Computed values

ZrRhZnIn intermetallic in F-43m, Ta_Zr center, substituted fraction x = 1/8 / DFT-r2SCAN / density of electronic states g(E) within roughly 0.4 eV on either side of the Fermi level: 0.292 states/eV per atom
FeNi3B2 in C2, neutral B vacancy (next to 2 B, 4 Fe and 4 Ni), 36-atom cell / DFT-r2SCAN / density of electronic states g(E) within roughly 0.4 eV on either side of the Fermi level: 0.594 states/eV per atom / spin polarization near EF: -33.25 % / net magnetic moment of the simulation cell (spin only): 19 μB / maximum site-projected spin moment: 2.771 μB